Calculated properties

ZnSr2O2Cl2 [I4/mmm, #139] was studied in r2SCAN+rVV10, where its density equals 4.60 g/cc, its formation energy ΔE_cp relative to the most competing phases equals -1 meV per atom and its cohesive energy per atom equals 4.62 eV atom⁻¹.

Within PBE, BaLi2Ge [Pmmn, #59] is found to have a density of 3.67 g/cc, a formation energy ΔE_cp relative to the most competing phases of -17 meV per atom, a cohesive energy per atom of 2.62 eV atom⁻¹ and a Fermi-level density of states of 0.12 per eV per atom.